Simulation summary

Pm on Ag's site in Ag2SiSe3 (P21/c) (site 4e at 0.27 0.54 0.76, in the growth that favours it most) was studied in r2SCAN with HSE06 band edges (remark: further charges may be stable), where its ΔHf (EF = E_VBM + Eg/2) equals 1.68 eV.

Within r2SCAN with HSE06 band edges, Hg vacancy in Cu2HgSiTeS3 (Cm) (in the growth that favours it most) (remark: further charges may be stable) is found to have a ΔHf (EF = E_VBM + Eg/2) of 0.51 eV.

Interstitial Li in Li3DySb2 (P-3m1) (in the growth that favours it most) was studied in r2SCAN with HSE06 band edges, where its ΔHf (EF = E_VBM + Eg/2) equals 0.68 eV.

Within r2SCAN with HSE06 band edges, a vacant Al site (Va(Al)) in ordered In0.5Al0.5N (Pna21, no. 33) (in equilibrium with the phases into which the crystal would decompose) (remark: further charges may be stable) is found to have a ΔHf (EF = E_VBM + Eg/2) of 6.10 eV.

Within r2SCAN with HSE06 band edges, a vacant Mg site (Va(Mg)) in hexagonal perovskite Ba3MgO9Sb2 (in the growth that favours it most) is found to have a ΔHf (EF = E_VBM + Eg/2) of 1.37 eV.

F replacing Te (F(Te)) in Ag2In2STe3 (C2, no. 5) (site 2a at 0 0.73 0, in the growth that favours it most) was studied in r2SCAN+rVV10 with HSE06 band edges (remark: further charges may be stable), where its ΔHf (EF = E_VBM + Eg/2) equals 1.28 eV.

Ga on Se's site in CaGa2Se4 (Fddd) (site 32h at 0.0 0.09 0.25, in the growth that favours it most) was studied in r2SCAN with HSE06 band edges (remark: further charges may be stable), where its ΔHf (EF = E_VBM + Eg/2) equals 3.52 eV.

Within r2SCAN with HSE06 band edges, Dy replacing Y (Dy(Y)) in O12TeY6 (R-3, no. 148) (in the growth that favours it most) (remark: further charges may be stable) is found to have a ΔHf (EF = E_VBM + Eg/2) of 0.07 eV.

Within r2SCAN with HSE06 band edges, a vacant Ag site (Va(Ag)) in Ag5O4PSe (P4/nmm, no. 129) (site 2c at 0.25 0.25 0.03, in the growth that favours it most) is found to have a ΔHf (EF = E_VBM + Eg/2) of 0.59 eV.

Vanadium replacing Zn in ordered Cd0.75Zn0.25Te (P-43m, no. 215) (in the growth that favours it most) was studied in r2SCAN+rVV10 with HSE06 band edges, where its ΔHf (EF = E_VBM + Eg/2) equals 1.07 eV.

Within r2SCAN with HSE06 band edges, C replacing P (C(P)) in ordered Ga0.75Al0.25P (I-42m, no. 121) (in the growth that favours it most) is found to have a ΔHf (EF = E_VBM + Eg/2) of 1.24 eV.

Within r2SCAN with HSE06 band edges, the Mg self-interstitial (Mg(i)) in HfMg2O4 (C2/m, no. 12) (in the growth that favours it most) is found to have a ΔHf (EF = E_VBM + Eg/2) of -1.80 eV.